Relaxed structures from a DFT study of atomic C adsorbed on Mo(110) precovered with 10.7 F per nm²

They can include metastable forms and reference structures, such as a clean host or a free molecule. Learned potentials proposed many of the starting structures, and made any amorphous part.

A slab (CF12Mo64), relaxed in rev-vdW-DF2 with the first 32 atoms held:
77
Lattice="10.9074 0 0 -3.6358 10.2836 0 0 0 22.5" pbc="T T F"
Mo 0 0 6
Mo 2.727 0 6
Mo 5.454 0 6
Mo 8.181 0 6
Mo -0.909 2.571 6
Mo 1.818 2.571 6
Mo 4.545 2.571 6
Mo 7.272 2.571 6
Mo -1.818 5.142 6
Mo 0.909 5.142 6
Mo 3.636 5.142 6
Mo 6.363 5.142 6
Mo -2.727 7.713 6
Mo 0 7.713 6
Mo 2.727 7.713 6
Mo 5.454 7.713 6
Mo 0.909 1.285 8.226
Mo 3.636 1.285 8.226
Mo 6.363 1.285 8.226
Mo 9.089 1.285 8.226
Mo 0 3.856 8.226
Mo 2.727 3.856 8.226
Mo 5.454 3.856 8.226
Mo 8.181 3.856 8.226
Mo -0.909 6.427 8.226
Mo 1.818 6.427 8.226
Mo 4.545 6.427 8.226
Mo 7.272 6.427 8.226
Mo -1.818 8.998 8.226
Mo 0.909 8.998 8.226
Mo 3.636 8.998 8.226
Mo 6.363 8.998 8.226
Mo 0.009 0.01 10.437
Mo 0.93 5.119 10.419
Mo 6.382 5.119 10.438
Mo -0.871 10.262 10.42
Mo 8.169 0.017 10.492
Mo 1.841 2.559 10.47
Mo 4.532 2.574 10.476
Mo 7.277 2.6 10.469
Mo 9.988 2.578 10.539
Mo -1.797 5.142 10.477
Mo 3.661 5.118 10.489
Mo -2.721 7.704 10.458
Mo -0.004 7.694 10.468
Mo 2.718 7.712 10.504
Mo 5.439 7.691 10.456
Mo 1.804 10.263 10.478
Mo 6.502 1.206 12.467
Mo 6.296 9.053 12.453
Mo 1.094 1.101 12.591
Mo -0.734 6.301 12.635
Mo 1.81 6.345 12.588
Mo 7.253 6.489 12.621
Mo -1.896 8.99 12.606
C 8.221 0.011 12.734
Mo 3.656 1.261 12.708
Mo 2.706 3.753 12.709
Mo 8.105 3.848 12.736
Mo 5.521 3.853 12.717
Mo 0.093 3.958 12.706
Mo 4.788 6.309 12.684
Mo 0.891 9.08 12.74
Mo 3.45 8.681 12.832
Mo 9.401 1.565 12.92
F 3.097 5.479 14.024
F 7.492 8.202 14.05
F 4.063 2.935 14.133
F 8.551 5.688 14.076
F -0.692 8.025 14.051
F 9.522 3.26 14.219
F 1.953 7.94 14.189
F -0.041 1.147 14.35
F 1.331 3.604 14.32
F 4.495 7.622 14.311
F 4.247 0.14 14.36
F 6.756 3.585 14.366

A slab (CF12Mo64), relaxed in rev-vdW-DF2 with the first 32 atoms held:
77
Lattice="10.9074 0 0 -3.6358 10.2836 0 0 0 22.5" pbc="T T F"
Mo 0 0 6
Mo 2.727 0 6
Mo 5.454 0 6
Mo 8.181 0 6
Mo -0.909 2.571 6
Mo 1.818 2.571 6
Mo 4.545 2.571 6
Mo 7.272 2.571 6
Mo -1.818 5.142 6
Mo 0.909 5.142 6
Mo 3.636 5.142 6
Mo 6.363 5.142 6
Mo -2.727 7.713 6
Mo 0 7.713 6
Mo 2.727 7.713 6
Mo 5.454 7.713 6
Mo 0.909 1.285 8.226
Mo 3.636 1.285 8.226
Mo 6.363 1.285 8.226
Mo 9.089 1.285 8.226
Mo 0 3.856 8.226
Mo 2.727 3.856 8.226
Mo 5.454 3.856 8.226
Mo 8.181 3.856 8.226
Mo -0.909 6.427 8.226
Mo 1.818 6.427 8.226
Mo 4.545 6.427 8.226
Mo 7.272 6.427 8.226
Mo -1.818 8.998 8.226
Mo 0.909 8.998 8.226
Mo 3.636 8.998 8.226
Mo 6.363 8.998 8.226
Mo 0.009 0.011 10.433
Mo 1.864 2.546 10.414
Mo 0.912 5.143 10.43
Mo 6.385 5.122 10.448
Mo -0.88 10.263 10.432
Mo 8.176 0.016 10.493
Mo 4.558 2.562 10.482
Mo 7.277 2.577 10.468
Mo 9.983 2.561 10.517
Mo 3.638 5.133 10.494
Mo 9.086 5.145 10.473
Mo -2.709 7.69 10.473
Mo -0.008 7.696 10.501
Mo 2.712 7.705 10.507
Mo 5.439 7.688 10.47
Mo 1.81 10.266 10.482
Mo 6.563 1.219 12.523
Mo 0.182 3.89 12.469
Mo 6.319 9.073 12.457
Mo 1.064 1.19 12.604
Mo 2.777 3.808 12.621
Mo 5.549 3.858 12.64
Mo -1.892 9.008 12.593
C 8.285 0.048 12.733
Mo 3.645 1.267 12.699
Mo -0.894 6.282 12.678
Mo 1.77 6.323 12.692
Mo 4.756 6.29 12.712
Mo 7.208 6.449 12.662
Mo 0.905 9.098 12.739
Mo 8.216 3.909 12.783
Mo 3.441 8.71 12.782
Mo 9.465 1.593 13.094
F -0.68 8.055 14.03
F 7.498 8.201 14.041
F 6.637 2.821 14.124
F 4.018 2.928 14.086
F 3.056 5.397 14.094
F 0.322 5.435 14.203
F 8.405 5.632 14.19
F 1.961 7.971 14.19
F 4.475 7.646 14.288
F 4.202 0.146 14.359
F 0.099 1.301 14.461
F 9.171 3.087 14.467

A slab (CF12Mo64), relaxed in rev-vdW-DF2 with the first 32 atoms held:
77
Lattice="10.9074 0 0 -3.6358 10.2836 0 0 0 22.5" pbc="T T F"
Mo 0 0 6
Mo 2.727 0 6
Mo 5.454 0 6
Mo 8.181 0 6
Mo -0.909 2.571 6
Mo 1.818 2.571 6
Mo 4.545 2.571 6
Mo 7.272 2.571 6
Mo -1.818 5.142 6
Mo 0.909 5.142 6
Mo 3.636 5.142 6
Mo 6.363 5.142 6
Mo -2.727 7.713 6
Mo 0 7.713 6
Mo 2.727 7.713 6
Mo 5.454 7.713 6
Mo 0.909 1.285 8.226
Mo 3.636 1.285 8.226
Mo 6.363 1.285 8.226
Mo 9.089 1.285 8.226
Mo 0 3.856 8.226
Mo 2.727 3.856 8.226
Mo 5.454 3.856 8.226
Mo 8.181 3.856 8.226
Mo -0.909 6.427 8.226
Mo 1.818 6.427 8.226
Mo 4.545 6.427 8.226
Mo 7.272 6.427 8.226
Mo -1.818 8.998 8.226
Mo 0.909 8.998 8.226
Mo 3.636 8.998 8.226
Mo 6.363 8.998 8.226
Mo 7.277 2.591 10.437
Mo 0.927 5.125 10.418
Mo 2.714 7.688 10.432
Mo 5.451 7.709 10.448
Mo -0.866 10.256 10.425
Mo 0.012 0.012 10.459
Mo 8.18 0.028 10.482
Mo 1.851 2.568 10.484
Mo 4.554 2.558 10.485
Mo 9.994 2.578 10.541
Mo -1.81 5.142 10.473
Mo 3.663 5.13 10.486
Mo 6.369 5.13 10.476
Mo -2.726 7.71 10.474
Mo -0.016 7.692 10.46
Mo 1.812 10.252 10.482
Mo 6.563 1.292 12.497
Mo 6.254 9.01 12.524
Mo 1.104 1.099 12.588
Mo -0.737 6.298 12.643
Mo 4.629 6.348 12.63
Mo 1.791 6.393 12.593
Mo 3.466 8.696 12.629
Mo -1.865 8.977 12.612
Mo 3.696 1.258 12.703
Mo 5.556 3.748 12.688
Mo 2.74 3.793 12.707
Mo 8.172 3.839 12.674
Mo 0.103 3.982 12.698
Mo 7.225 6.47 12.656
C 8.249 0.028 12.796
Mo 0.868 9.062 12.757
Mo 9.476 1.538 12.968
F 4.032 2.938 14.144
F 3.107 5.582 14.055
F 8.559 5.659 14.079
F -0.684 8.014 14.089
F 7.514 8.239 14.071
F 6.759 2.885 14.204
F 9.527 3.251 14.226
F 5.786 5.537 14.188
F 2.105 8.044 14.176
F 1.361 3.602 14.293
F 4.289 0.138 14.357
F 0.043 1.18 14.39

A slab (CF12Mo64), relaxed in rev-vdW-DF2 with the first 32 atoms held:
77
Lattice="10.9074 0 0 -3.6358 10.2836 0 0 0 22.5" pbc="T T F"
Mo 0 0 6
Mo 2.727 0 6
Mo 5.454 0 6
Mo 8.181 0 6
Mo -0.909 2.571 6
Mo 1.818 2.571 6
Mo 4.545 2.571 6
Mo 7.272 2.571 6
Mo -1.818 5.142 6
Mo 0.909 5.142 6
Mo 3.636 5.142 6
Mo 6.363 5.142 6
Mo -2.727 7.713 6
Mo 0 7.713 6
Mo 2.727 7.713 6
Mo 5.454 7.713 6
Mo 0.909 1.285 8.226
Mo 3.636 1.285 8.226
Mo 6.363 1.285 8.226
Mo 9.089 1.285 8.226
Mo 0 3.856 8.226
Mo 2.727 3.856 8.226
Mo 5.454 3.856 8.226
Mo 8.181 3.856 8.226
Mo -0.909 6.427 8.226
Mo 1.818 6.427 8.226
Mo 4.545 6.427 8.226
Mo 7.272 6.427 8.226
Mo -1.818 8.998 8.226
Mo 0.909 8.998 8.226
Mo 3.636 8.998 8.226
Mo 6.363 8.998 8.226
Mo 1.857 2.563 10.427
Mo -0.006 7.698 10.416
Mo 2.718 7.686 10.428
Mo 0.025 0.016 10.522
Mo 8.174 0.021 10.511
Mo 4.583 2.548 10.487
Mo -0.882 2.584 10.496
Mo 7.29 2.573 10.456
Mo 0.918 5.132 10.457
Mo 3.659 5.12 10.476
Mo 6.368 5.137 10.466
Mo -1.821 5.152 10.484
Mo -2.724 7.716 10.454
Mo 5.46 7.71 10.457
Mo -0.906 10.265 10.468
Mo 1.816 10.257 10.474
Mo 6.228 8.985 12.547
Mo 6.583 1.241 12.591
Mo 3.716 1.319 12.643
Mo 2.804 3.808 12.628
Mo 0.282 3.855 12.65
Mo 8.194 3.92 12.605
Mo 4.603 6.305 12.637
Mo -0.906 6.471 12.641
Mo 3.511 8.609 12.643
Mo 0.831 8.937 12.643
Mo 1.049 1.272 12.666
Mo 5.619 3.748 12.716
Mo 1.774 6.372 12.677
Mo 7.239 6.455 12.668
Mo -1.711 8.85 12.655
Mo 9.389 1.575 12.825
C 4.607 10.258 12.898
F 4.964 0.332 14.025
F 2.234 0.268 14.11
F 9.535 3.256 14.124
F 3.074 5.488 14.099
F 8.557 5.636 14.091
F 7.531 8.273 14.088
F 3.957 2.927 14.153
F 0.324 5.583 14.151
F 5.805 5.557 14.192
F 2.053 8.058 14.177
F 6.631 2.689 14.257
F -0.186 1.093 14.356

A slab (F12Mo64), relaxed in rev-vdW-DF2 with the first 32 atoms held:
76
Lattice="10.9074 0 0 -3.6358 10.2836 0 0 0 22.5" pbc="T T F"
Mo 0 0 6
Mo 2.727 0 6
Mo 5.454 0 6
Mo 8.181 0 6
Mo -0.909 2.571 6
Mo 1.818 2.571 6
Mo 4.545 2.571 6
Mo 7.272 2.571 6
Mo -1.818 5.142 6
Mo 0.909 5.142 6
Mo 3.636 5.142 6
Mo 6.363 5.142 6
Mo -2.727 7.713 6
Mo 0 7.713 6
Mo 2.727 7.713 6
Mo 5.454 7.713 6
Mo 0.909 1.285 8.226
Mo 3.636 1.285 8.226
Mo 6.363 1.285 8.226
Mo 9.089 1.285 8.226
Mo 0 3.856 8.226
Mo 2.727 3.856 8.226
Mo 5.454 3.856 8.226
Mo 8.181 3.856 8.226
Mo -0.909 6.427 8.226
Mo 1.818 6.427 8.226
Mo 4.545 6.427 8.226
Mo 7.272 6.427 8.226
Mo -1.818 8.998 8.226
Mo 0.909 8.998 8.226
Mo 3.636 8.998 8.226
Mo 6.363 8.998 8.226
Mo 0.01 0.011 10.443
Mo 0.931 5.131 10.429
Mo 6.372 5.129 10.416
Mo -0.884 10.271 10.418
Mo 4.553 10.28 10.406
Mo 5.455 0.001 10.485
Mo -0.905 2.563 10.498
Mo 1.832 2.575 10.483
Mo 4.546 2.571 10.496
Mo 7.283 2.561 10.485
Mo -1.798 5.133 10.468
Mo 3.655 5.149 10.492
Mo -2.714 7.696 10.481
Mo 0.004 7.703 10.47
Mo 2.73 7.715 10.496
Mo 5.468 7.709 10.491
Mo 1.065 1.096 12.623
Mo 6.588 1.189 12.596
Mo 8.143 3.874 12.623
Mo 7.305 6.342 12.631
Mo 1.817 6.429 12.626
Mo -1.831 8.98 12.603
Mo 6.284 8.994 12.574
Mo 9.2 1.205 12.69
Mo 3.571 1.252 12.706
Mo 2.681 3.781 12.695
Mo 0.054 3.899 12.684
Mo 5.481 3.859 12.662
Mo -0.702 6.278 12.662
Mo 4.762 6.271 12.662
Mo 0.943 9.06 12.694
Mo 3.618 9.051 12.663
F 9.45 3.039 14.043
F 7.583 8.136 14.017
F 4.037 2.934 14.094
F 6.669 2.896 14.13
F 3.133 5.621 14.078
F -0.642 8.036 14.068
F 2.188 8.091 14.101
F 4.86 8.109 14.098
F -0.271 0.858 14.249
F 8.598 5.658 14.156
F 4.311 0.156 14.307
F 1.301 3.566 14.31
